{"formula": "Pd₉CuSn₂", "sg": "P4/mmm", "xc": "SevenNet-0 (machine-learned potential)", "formation energy [eV/atom]": -0.34}
{"formula": "NbWCu₂Al₄", "sg": "C222", "case": "C222-ordered", "xc": "SOGGA", "remark": "doubtful: it includes the strain energy of another functional's geometry", "formation energy [eV/atom]": -0.08}